Computed values

According to PET-MAD (a learned potential), B hopping along O-Si⁴⁺-O at a Si(111)/SiO2 interface, model A (around 8: Si-O-Si 131° and 117°) has an E_f (relative to the atom in c-Si) of 3.10 eV and a reaction energy of the hop of -0.0673 eV.
At the PET-MAD (a learned potential) level, nitrogen migration along the C-O-Si⁴⁺ bridge with carbon in place of one Si⁴⁺ in model A of amorphous SiO2 (across 1: Si-O-Si angle of 119°) shows an E_f (relative to the atom in c-Si) of 2.18 eV, a reaction energy of the hop of 0.711 eV and a migration energy of 1.08 eV.
At the hybrid DFT (HSE06) level, the Si jump Si³⁺ → Ge → Si⁴⁺ with germanium in place of the bridging oxygen in Si(001)/SiO2 interface model A (across no. 1, Si-O-Si bond angle of 118°) shows an E_f (relative to the atom in c-Si) of 2.65 eV, a reaction energy of the hop of -0.538 eV and a migration energy of 0.259 eV.
According to PET-MAD (a learned potential), Ge hopping along Si⁰-Si¹⁺-O at a Si(111)/SiO2 interface, model A (entry 19: Si-Si 2.30 Å, Si-O-Si 135°) has an E_f (relative to the atom in c-Si) of 0.408 eV and a migration energy of 2.71 eV.
At the PET-MAD (a learned potential) level, an elementary silicon diffusion step along the O–Si⁴⁺–O linkage in model A of the Si(001)–SiO2 boundary with +0.7% applied strain (around site 18, Si–O–Si = 144° and 154°) shows an E_f (relative to the atom in c-Si) of 3.00 eV and a migration energy of 1.82 eV.
According to hybrid DFT (HSE06), Bi hop at Si(111)/SiO2 (interface model A, ε = -3.8%, path Ge→O→Si⁴⁺, Ge in place of Si³⁺, across bridge 33, θ(Si-O-Si) = 149°) has an E_f (relative to the atom in c-Si) of 1.70 eV and a reaction energy of the hop of 5.60 eV.
At the HSE06 (VASP, on a learned potential's structure) level, the O–Si(IV)–O jump of beryllium around site 141 in model E of amorphous SiO2 (∠Si–O–Si = 164° and 120°) shows an E_f (relative to the atom in c-Si) of 0.573 eV and a migration energy of 1.13 eV.
At the PET-MAD (a learned potential) level, C hopping along O-Si⁴⁺-O at a Si(110)/SiO2 interface, model A (around 28: Si-O-Si 143° and 150°) shows an E_f (relative to the atom in c-Si) of 4.68 eV and a reaction energy of the hop of 0.0864 eV.